First-principles data

1. wurtzite GaN co-doped with Mg (8.33% of cation sites) and Hf (8.33% of cation sites), Ga40Mg4Hf4N48 SQS (one configuration), (0001) film strained biaxially by -2%, homogeneous +P to -P or reverse switching through the layered hexagonal structure: r2SCAN+rVV10 (remark: this method missed its lab check; real films switch at far lower fields) intrinsic coercive field from the path's steepest slope (forward) 43.4 MV/cm, intrinsic coercive field from the path's steepest slope (backward) 42.7 MV/cm